DFT results

- AgInTeSe (space group I2_12_12_1): PBEsol E_f -0.3 eV/atom
- palladium tetrafluoride (space group I4_1md): rSCAN (remark: doubtful: it includes the strain energy of another functional's geometry) E_f -1.3 eV/atom
- Zr2CoNiGe2 (space group Pmc21): HSE06 E_f -0.7 eV/atom
- InSn (space group I4_1/amd): rVV10 (remark: doubtful: it includes the strain energy of another functional's geometry) E_f 0.0 eV/atom
- ordered Mo3Sb0.5As0.5 (space group Pm-3): SG4 E_f 0.0 eV/atom
- HfZrMoSi2 (space group Cmmm): OFR2 E_f -0.8 eV/atom
- Ti6MoCo5 (space group Cmmm): PBEsol E_f -0.4 eV/atom
- BaGeP2 (space group I-42d): HSE06 E_f -0.7 eV/atom
- Sr4ZnIn3 (space group P4/mmm): r2SCAN E_f -0.4 eV/atom
- ScInO (space group R-3m): HSE06 (remark: doubtful: it includes the strain energy of another functional's geometry) E_f -2.2 eV/atom
- Ti2STe3 (space group Pm): rMS-RPBEl (remark: doubtful: it includes the strain energy of another functional's geometry) E_f -0.9 eV/atom
- Sr2CuGe2 (space group C2/m): PBEsol E_f -0.5 eV/atom
- MgPtGa3 (space group I4mm): MACE-MPA-0 (machine-learned potential) E_f -0.4 eV/atom
- tetragonal strontium stannate: PBEsol E_f -2.3 eV/atom
- RhCo (space group P4mm): BEEF-vdW (remark: doubtful: it includes the strain energy of another functional's geometry) E_f 0.1 eV/atom
- Pd2Au7 (space group P-31m): LDA (remark: doubtful: it includes the strain energy of another functional's geometry) E_f 0.0 eV/atom
- Eu5Pd2 (space group C2/c): PBEsol E_f -0.5 eV/atom
- BaSrMgAs2 (space group Cmc2_1): HSE06 E_f -1.2 eV/atom
- Ge3C (space group Imm2): PBEsol E_f 0.4 eV/atom
- YSc2InN4 (space group Imma): PBEsol E_f -1.4 eV/atom
- La3P2S (space group P-3m1): r²SCAN+SOC E_f -2.1 eV/atom
- VMo4 (space group R-3m): vdW-DF-cx (remark: doubtful: it includes the strain energy of another functional's geometry) E_f -0.1 eV/atom
- α-rubidium telluride: PET-OMat-S (machine-learned potential) E_f -1.0 eV/atom
- Fe15GaGe4 (space group P4/mmm): SevenNet-l3i5 (machine-learned potential) E_f -0.2 eV/atom